| compound | symmetry | case | functional | dNN(N–O) at q = +7 [Å] | nitrogen displacement from the lattice site in the +7 charge state [Å] | dNN(N–O) at q = +6 [Å] | nitrogen displacement from the lattice site in the +6 charge state [Å] | dNN(N–O) at q = +5 [Å] | nitrogen displacement from the lattice site in the +5 charge state [Å] |
|---|---|---|---|---|---|---|---|---|---|
| WO3 | P21/c, monoclinic | N(O) defect, on the 4e site with 2 W neighbours at a mean 1.97 Å | HSE | 1.07 | 1.45 | 1.22 | 1.75 | 1.23 | 1.76 |